Compound & Case & Theory & Charge on the Ti atom from Hirshfeld population analysis (HPA) [e] & Hirshfeld charge per Cl atom [e] & Hirshfeld population charge on the pyridine ligand [e] \\
\hline
gaseous TiCl4(py) & name: tetrachloro(pyridine)titanium & ωB97X-D3(BJ) & 0.38 & -0.16 & 0.24 \\